trigonal GaAlP2 (P3m1, No. 156), (11-20) surface, 11.7-Å-thick slab
functional: r2SCAN+D4
surface energy: 1.01 J m-2

monoclinic Mg5CdSe4S2 (Cm, No. 8)
functional: DFT (LDA)
enthalpy of formation: -1.23 eV/atom

hexagonal BN (P-6m2, No. 187), free-standing 2D crystal, 5 monolayers
functional: rev-vdW-DF2
ionisation energy: 5.95 eV

hexagonal Al2SeS (P63mc, No. 186)
functional: PBE+D3
harmonic average of the effective mass of holes over crystal directions: 0.507 m_e

tetragonal HfAu2 (I4/mmm, No. 139), Nb at the Hf position, substituted fraction x = 1/9
functional: TPSS
electronic DOS in a window of about ±0.4 eV centered on the Fermi energy: 0.477 states/eV per atom

tetragonal ZnInGaTe4 (I-4, No. 82)
functional: DFT (PBE)
remark: doubtful: it includes the strain energy of another functional's geometry
mixing enthalpy with respect to I-4 ZnIn2Te4 and I-4 ZnGa2Te4: 1.866 meV atom⁻¹

CdZnTe2 (P3m1)
functional: SevenNet-0 (machine-learned potential)
enthalpy of formation: -0.47 eV/atom

orthorhombic Au2InSn (Pmn21, No. 31)
functional: DFT (r2SCAN)
remark: doubtful: it includes the strain energy of another functional's geometry
enthalpy of formation: -0.17 eV/atom